DFT results

intermetallic SmY (P4/mmm, No. 123) by PET-OMat-S (machine-learned potential) => formation enthalpy 0.0 eV/atom
NbMo3C2N2 (P3m1, No. 156) by r2SCAN+D3(BJ) => V/N 10 A^3/atom
intermetallic AuCuSn8 (C222, No. 21) by DFT-PBE => longest Au–neighbour distance in the first coordination sphere 2.948 Å
intermetallic In2AgCu (P-6m2, No. 187) by DFT-PBE => calculated bandgap energy 0.0 eV
white tin (Sn), -2% biaxial strain in the (001) plane by DFT-PBEsol => lowest zone-center optical phonon frequency (negative if imaginary) 47.85 cm-1
ordered Na1.5Li0.5ZnS2 (Imm2, No. 44) by DFT-PBEsol => longest Na–neighbour distance in the first coordination sphere 3.420 Å
tungsten chromium oxide WCrO6 (P4mm, No. 99) by DFT (LDA) => formation enthalpy -2.1 eV/atom
PtSSe, two-dimensional crystal, -0.8% biaxial strain in its plane by DFT-PBEsol (remark: doubtful) => electron affinity (EA) 4.1 eV
cobalt nickel silicide Co3NiSi4 (R3, No. 146) by DFT-PBE (remark: doubtful: it includes the strain energy of another functional's geometry) => formation enthalpy -0.5 eV/atom
ordered In0.5Ga0.5Sb (P3m1, No. 156) by PET-OMat-S (machine-learned potential) (remark: without LO-TO splitting) => highest Γ-point phonon frequency 190 cm-1
V2SeS (Pmmn), -1.6% biaxial strain in the (010) plane by DFT-PBEsol => calculated bandgap energy 0.0 eV
ordered GeSe0.5Te0.5 (R-3m, No. 166) by PET-OMat-S (machine-learned potential) => isotropic shear modulus μ (Hill approximation) 31.84 GPa, VRH-averaged elastic modulus E 79.30 GPa, C11 91.80 GPa, C12 24.03 GPa, C13 39.38 GPa, C33 78.09 GPa
ordered ZnS0.5Se0.5 (P-4m2, No. 115), -0.5% uniaxial strain along [100] by DFT-PBEsol => V/N 21 A^3/atom
SnHfSiO6 (P2221), P2221 order with 100% unlike pairs by revPBE => electron effective mass m* 0.81 mₑ
HfSSe (P3m1, No. 156) by DFT-HSE06 => calculated smallest direct gap 2.424 eV
ordered Hf0.5Zr0.5VO4 (P422, No. 89) by DFT-PBEsol => net magnetic moment μ 0.2 μB/atom
ordered VS0.5Se1.5 (P3m1, No. 156), -1% biaxial strain in the (0001) plane by PBE+D3(BJ) => V/N 18 A^3/atom
TaSiCSn (P3m1, No. 156) by rev-vdW-DF2 => V/N 17 A^3/atom
Pt2Pd4GeSi2 (Amm2, No. 38), +1.6% uniaxial strain along [001], other dimensions held by SevenNet-l3i5 (machine-learned potential) => energy relative to the unstrained structure 2.274 meV atom⁻¹, applied uniaxial stress (σ > 0 for tension) 2.945 GPa
YScGaN3 (P3m1), on the lattice of YScInN3 by DFT-HSE06 => calculated bandgap energy 1.8 eV
Sc3InAlN5 (Cm) by DFT-r2SCAN => V/N 11 A^3/atom
In2AlSbAs2 (I-4m2, No. 119), -1% biaxial strain in the (001) plane by DFT-PBE (remark: without LO-TO splitting) => highest Γ-point phonon frequency 321 cm-1
ordered AlAs0.5Sb0.5 (Pmn21, No. 31) by GLLB-SC => calculated smallest direct gap 1.620 eV
SiIn (P63mc) by DFT-r2SCAN (remark: doubtful: it includes the strain energy of another functional's geometry) => formation enthalpy 0.5 eV/atom